RPBE//rev-vdW-DF2 run on (CH3)2NNH2 adsorbed on Ir(111) precovered with 2.9 CH2CHCH2 per nm², 1.03 nm² cell (remark: the same calculation in rev-vdW-DF2 missed its lab check on clean surfaces) finished: adsorption energy E_ads (negative = bound) = 0.86 eV, adsorption energy difference from the bare surface (positive if weaker) = 1.33 eV
r²SCAN+rVV10//rev-vdW-DF2 run on CH4 adsorbed on (100)-oriented, Co/Si-terminated CoSi after prior adsorption of 6.8 CH3 per nm², simulation cell of 1.17 nm² in the surface plane (remark: the same calculation in rev-vdW-DF2 missed its lab check on clean surfaces; the slab's lower magnetic state isn't used) finished: adsorption energy E_ads (negative = bound) = -0.21 eV, adsorption energy difference from the bare surface (positive if weaker) = 0.09 eV
RPBE-D3//r²SCAN+rVV10 run on CF2 on the fully C–H terminated 4H-SiC(000-1) surface, intact molecule, surface coverage 1.02 nm^-2 (remark: not checked against measurements; at best metastable, as a reacted form is lower in r2SCAN+rVV10) finished: adsorption energy (negative if bound) = -0.13 eV
HSE06-D3//r²SCAN+rVV10 run on CF2 adsorption on Si(100)-2×1 with a single Br on each atom of every dimer, intact molecule, surface coverage 0.85 nm^-2 (remark: not checked against measurements; at best metastable, as a reacted form is lower in r2SCAN+rVV10) finished: adsorption energy (negative if bound) = -0.12 eV
rev-vdW-DF2 run on CO on CO-precovered Rh(211) (precoverage 9.4 nm⁻²), simulation cell of 1.07 nm² in the surface plane (remark: this method missed its lab check on clean surfaces) finished: adsorption energy E_ads (negative = bound) = -1.58 eV, adsorption energy difference from the bare surface (positive if weaker) = 0.59 eV
r²SCAN+rVV10//rev-vdW-DF2 run on SiH(CH3)3 adsorbed on Mo(110) precovered with 7.1 CH3 per nm², 1.12 nm² cell (remark: the same calculation in rev-vdW-DF2 missed its lab check on clean surfaces) finished: adsorption energy E_ads (negative = bound) = -0.39 eV
rev-vdW-DF2 run on Ni(CO)4 adsorbed on the mixed aluminum/nickel-terminated (110) face of NiAl already covered with 10.7 hydrogen atoms per square nanometer, simulation cell of 0.94 nm² in the surface plane (remark: this method missed its lab check on clean surfaces; the layer rearranges into a higher form than its reference, and a lower one may exist) finished: adsorption energy E_ads (negative = bound) = -0.92 eV, adsorption energy difference from the bare surface (positive if weaker) = 0.81 eV
RPBE//rev-vdW-DF2 run on NO adsorbed on Ru(0001) precovered with 4.9 C2H5 per nm², 1.02 nm² cell (remark: the same calculation in rev-vdW-DF2 missed its lab check on clean surfaces; the layer has a lower arrangement that the search missed; the search may have missed a lower arrangement of the layer) finished: adsorption energy E_ads (negative = bound) = -1.90 eV, adsorption energy difference from the bare surface (positive if weaker) = 0.28 eV
RPBE-D3//r²SCAN+rVV10 run on GaMe3 adsorbed on fluorinated hexagonal La2O3(0001), with 15.0 F per nm², intact molecule, surface coverage 0.83 nm^-2 (remark: not checked against measurements; one of several forms of this termination; the surface is metastable, as it has a lower form) finished: adsorption energy (negative if bound) = -0.65 eV
r²SCAN+rVV10//rev-vdW-DF2 run on SiCl4/C54-TiSi2(111) (Si termination, Cl precoverage 10.3 nm⁻²), simulation cell of 1.36 nm² in the surface plane (remark: the same calculation in rev-vdW-DF2 missed its lab check on clean surfaces; the surface itself rearranges; the layer rearranges into a lower form than its reference; an adsorbed state may be short-lived; the layer has a lower arrangement that the search missed; may include a further rebuilding of the surface) finished: adsorption energy E_ads (negative = bound) = -0.42 eV, adsorption energy difference from the bare surface (positive if weaker) = -0.03 eV
rev-vdW-DF2//r²SCAN+rVV10 run on iPrOH adsorbed on bare rutile TiO2(110), intact molecule, surface coverage 0.87 nm^-2 (remark: depends on the slab's thickness) finished: adsorption energy (negative if bound) = -1.31 eV
ωB97M-V//r²SCAN+rVV10 run on Br2 adsorbed at the bare (-111) face of monoclinic HfO2, intact molecule, surface coverage 0.76 nm^-2 (remark: not checked against measurements; at best metastable, as a reacted form is lower in r2SCAN+rVV10) finished: adsorption energy (negative if bound) = -0.66 eV